When thortveitite-type Cd2As2O7 (C2/m) is calculated with PW91 (remark: doubtful: it includes the strain energy of another functional's geometry), the formation energy from the elements is -1.29 eV/atom.

When CoCuNi₂ (P3m1, no. 156) is calculated with EAM (force field), the GH is 68.13 GPa, the E_Hill is 177.4 GPa, the elastic modulus C11 is 270.1 GPa, the elastic modulus C12 is 127.6 GPa, the elastic modulus C13 is 73.67 GPa and the elastic modulus C33 is 261.5 GPa.

We ran RPBE on BeCd₂S₂Se (P3m1, no. 156) and found that its computed electronic band gap is 1.54 eV.

When Na2GeO3 (Cmc21) is calculated with HSE06@PBE, the computed electronic band gap is 4.92 eV.

When SrPbRu2O6 (Imm2) is calculated with HSE06 hybrid DFT, the total magnetic moment per atom is 0.40 μB per atom.

We ran SevenNet-l3i5 (machine-learned potential) on As₂In₃P (I4̄m2, no. 119) and found that its bulk modulus K is 50 GPa.

When Ge₂O₆SnTi (P4mm, no. 99) is calculated with DFT (PBEsol) (remark: without LO-TO splitting), the maximum zone-center phonon frequency (no LO-TO splitting) is 868 cm⁻¹.

We ran DFT (PBE) on SrZrO3 (Pm-3m) (at 12 GPa) and found that its GH is 104.1 GPa, its E_Hill is 266.6 GPa, its elastic modulus C11 is 414.0 GPa, its elastic modulus C12 is 97.35 GPa and its elastic modulus C44 is 78.10 GPa. Experimentally, SrZrO3 (perovskite, Pnma) at ambient pressure has a Young's modulus of 170 GPa.

When AgAlCoCu (I4̄m2, no. 119) (+1% (001) biaxial strain) is calculated with EAM (force field), the atomic volume is 14.5 Å³ per atom.

We ran DFT (PBE) on LiNi (Pm3̄m, no. 221) (remark: doubtful) and found that its D(E) averaged from about 0.2 eV below to about 0.2 eV above EF is 0.809 states/eV per atom.

We ran PW91 on BaPbS₆Ti₂ (P4/mmm, no. 123) (remark: doubtful: it includes the strain energy of another functional's geometry) and found that its formation energy from the elements is -1.35 eV/atom.

We ran DFT (PBE) on WVSe4 (Cmmm) (remark: without LO-TO splitting) and found that its maximum zone-center phonon frequency (no LO-TO splitting) is 288 cm⁻¹.

When Fe₂Mn (I4/mmm, no. 139) (uniaxial strain ∥ [110]: -3%) is calculated with PET-OMat-S (machine-learned potential), the atomic volume is 11.0 Å³ per atom.

We ran DFT (PBEsol) on an isolated sheet of Cl₃Y (both in-plane lattice constants changed by +1.5%) (remark: without LO-TO splitting) and found that its maximum zone-center phonon frequency (no LO-TO splitting) is 305 cm⁻¹.

We ran PET-MAD-S 1.6 (machine-learned potential) on ordered Si₂.₅Ge₀.₅P₄ (Pm, no. 6) and found that its formation energy from the elements is 0.00 eV/atom.

When O₄SiTi (Cmmm, no. 65) is calculated with PW91, the computed minimum vertical band gap is 1.117 eV.